O substituting for S in CuHfNS in R-3m (1 in 8) was studied in B3PW91, where its calculated widest gap in the density of states around EF equals 2.203 eV and its calculated energy separation between the highest filled and lowest empty states equals 2.203 eV.

The (11-20) face of Ba1 Sb2 Th1 in No. 166 (9.2-Å-thick slab) was studied in PBEsol, where its surface energy per unit area equals 0.85 J/m2.

Within PBEsol, a neutral La vacancy in La2CdZnAs2O2 in P-4m2 (32-atom cell, from the pure elements) is found to have an E_f of 8.00 eV.

A (100)-oriented slab of Hf2 Ir1 Si2 (about 8 Å thick, orientation given in the ordered crystal's axes, with cobalt in place of the outermost iridium) was studied in HSE06, where its net magnetic moment μ equals 0.25 μB per atom.

Within PBEsol+DMFT, Sb substituting for Co in Co2FeSi in Fm-3m (1 in 16) is found to have a highest long-lived on-site d-electron moment in the paramagnetic (PM) phase of 2.500 μ_B and a largest instantaneous d-shell magnetic moment of 2.709 μ_B.

Within HSE06, the (110) surface of RuCo2Al3 in P4/mmm (4.1 Å film) (remark: doubtful: the cells may be in different spin or electronic states, so their differences needn't come from the stated change) is found to have an E_vac − EF of 4.62 eV.

Within PET-MAD-S 1.6 (machine-learned potential), the (100) surface of MgY4In3 in I4/mmm (7.9 Å film) is found to have a surface energy per unit area of 1.00 J/m2.

Within MACE-MPA-0 (machine-learned potential), neutral H at an interstitial site in N5 Nb4 V1 in No. 187 (40-atom cell, chemical potentials of the pure elements) is found to have an E_f of 0.40 eV.

MnFe2Ge in F-43m was studied in PBEsol, where its lattice parameter a equals 5.621 Å, its crystal density equals 8.949 g cm⁻³, its mean distance to the closest neighbouring atom equals 2.434 Å and its smallest interatomic separation equals 2.434 Å.

Within mBEEF, the (100) surface of KIO2F2 in Pca21 (8.3 Å film) is found to have an ionization potential (IP) of 6.92 eV.

Within PBEsol, the (1 0 0) face of Nb1 Pd7 in No. 139 (3.9-Å-thick slab) is found to have a surface energy per unit area of 2.01 J/m2.

A sheet of HRhS2 in Pmn21 (1 layer) was studied in TM (remark: doubtful: it includes the strain energy of another functional's geometry), where its formation enthalpy equals -0.35 eV atom⁻¹.

Within vdW-DF-cx, Ba3 Si4 Zn4 in No. 12 is found to have a mean density of states in a window of roughly ±0.4 eV centred on EF of 0.334 states/eV per atom.

Mg2LaPrPt2In6 in Pmm2 was studied in PBEsol, where its formation enthalpy equals -0.61 eV atom⁻¹.

Sr2PtIn6 in P-3m1 was studied in HSE06, where its mean density of states in a window of roughly ±0.2 eV centred on EF equals 0.451 states/eV per atom.

Within PBEsol, Ge1 Se3 Sn2 in No. 156 is found to have a frequency of the lowest Γ-point optical mode (negative values denote imaginary frequencies) of 14.37 cm⁻¹.

Cd3Zn4Se7 in R3 was studied in DD-r²SCANH, where its calculated widest gap in the density of states around EF equals 2.314 eV and its calculated energy separation between the highest filled and lowest empty states equals 2.314 eV.

Al on the Si site (site 7 of 10) in Ge1 Si10 Sn1 in No. 25 (1 of 20 replaced) was studied in r2SCAN, where its substitution energy E_sub equals 0.73 eV.

The (0 0 1) face of Cu4 In1 Pd7 in No. 2 (19.8-Å-thick slab) was studied in WC, where its E_vac − EF equals 4.95 eV.

As3 P2 Sb1 Y6 in No. 12 was studied in PBEsol, where its volume equals 23.9 Å^3/atom.

N on the O site (6-fold site) in Cl1 La1 Nb2 O7 Rb2 in No. 123 (doped with 7.14% nitrogen) was studied in HSE06 (remark: doubtful: differences from other cells or methods may come from unequal k-meshes, smearings or other settings), where its largest single-site spin moment (m_max) equals 0.675 μ_B.

Within OFR2, Ba2 Bi1 Ni1 O6 in No. 225 (remark: doubtful) is found to have a mean density of states in a window of roughly ±0.4 eV centred on EF of 0.409 states/eV per atom.

Within PBEsol, Zn substituting for Ta in TaTe4 in C2/c (1 in 6) (remark: doubtful) is found to have a substitution energy E_sub of 1.93 eV.

Ag4 Ca1 Zn2 in No. 139 was studied in r2SCAN, where its lattice parameter a equals 6.974 Å, its unit-cell parameter c equals 5.277 Å, its crystal density equals 7.794 g cm⁻³, its mean distance to the closest neighbouring atom equals 2.754 Å and its smallest interatomic separation equals 2.639 Å.

Te on the Se site (site 2 of 7) in Be3 Cd2 Se7 Zn2 in No. 8 (1 of 21 replaced) was studied in LDA, where its calculated widest gap in the density of states around EF equals 1.016 eV and its calculated energy separation between the highest filled and lowest empty states equals 1.016 eV.

N4 Si2 Sn1 in No. 11 was studied in PBEsol, where its average electronic part of the relative permittivity equals 4.908 and its static refractive index n(0) averaged over directions equals 2.216.

The (1 0 0) face of ordered In0.5Al0.5S in No. 140 (3.9-Å-thick slab) was studied in r2SCAN, where its ionization potential (IP) equals 5.79 eV.

Al3 Cu1 Ru2 in No. 123 was studied in PBEsol (remark: doubtful: the average over energy may be far from the value at the Fermi level itself, and can even change the other way), where its mean density of states in a window of roughly ±0.4 eV centred on EF equals 0.406 states/eV per atom.

Within MACE-MPA-0 (machine-learned potential), Nb on the Ta site in Co3 Ta1 in No. 139 (1 of 8 replaced) is found to have a substitution energy E_sub of 0.22 eV.

Within r²SCAN+rVV10, Nb3 Ru4 V1 in No. 123 is found to have a mean density of states in a window of roughly ±0.4 eV centred on EF of 0.859 states/eV per atom.

Within PBEsol, the (1 1 0) face of Co1 Mn2 Zn1 in No. 99 (6.0-Å-thick slab) is found to have a surface energy per unit area of 2.63 J/m2.

Within LDA, Ag1 P1 Se1 in No. 62 (remark: doubtful: it includes the strain energy of another functional's geometry) is found to have a formation enthalpy of 0.01 eV atom⁻¹.